Computed values

amorphous phase of In-Ga-Zn-O with 2:1:2 cation stoichiometry, Zn atom (bonded to 5 O; to 4 O without the defect; 3.53 Å from the defect) at an O vacancy (charge +2; the missing O was bonded to 1 In, 1 Ga and 1 Zn; nearest metals Ga at 1.9 Å, Zn at 2.0 Å, In at 2.6 Å, Ga at 3.3 Å and Ga at 3.3 Å) | r²SCAN (remark: not checked against measurements; a learned potential made the glass; includes a lasting rearrangement of the glass; without the cell's charged background, about 0.2 eV higher per unit of positive charge; with the core hole its sign may differ) | initial-state ΔBE(Zn 1s) vs. the Zn mean in the defect-free film 0.04 eV | initial-state contribution to the Zn 1s binding energy shift, referenced to the same atom with no defect present -0.15 eV